1. Si2GeC (space group P-4m2): r2SCAN (remark: doubtful: the cell and its end members may not have kept one structure) energy of mixing from SiC and SiGe in the F-43m structure 455.1 meV/atom
2. TiHfS2Se2 (space group Pm): LDA (remark: doubtful) density of states within about 0.2 eV of the Fermi level 0.160 states/eV per atom